Within r2SCAN + T-matrix and Boltzmann transport, the Ta interstitial (Taᵢ) in zinc-blende boron arsenide (q = +1, without phonon-carrier scattering) (remark: this method missed its lab check on dopants that give free carriers) is found to have a defect concentration for a 10% reduction in lattice thermal conductivity at 300 K of 1.9e+17 cm⁻³ and a defect concentration for a 50% reduction in lattice thermal conductivity at 300 K of 1.9e+18 cm⁻³.